MoO$_{6}$SbSc [P2$_{1}$, monoclinic]
functional: r2SCAN+rVV10
formation energy: -2.44 eV/atom

CrN$_{5}$P$_{2}$ [C2/c, monoclinic]
functional: r2SCAN+rVV10
formation energy: -0.23 eV/atom

phosphoric anhydride (P$_{2}$O$_{5}$) [Fdd2, orthorhombic]
functional: r2SCAN
formation energy: -2.11 eV/atom
expt.: formation enthalpy = -3096 kJ/mol for P4O10 (orthorhombic, 298 K)

carbon dioxide-V
functional: optB86b-vdW
formation energy: -1.01 eV/atom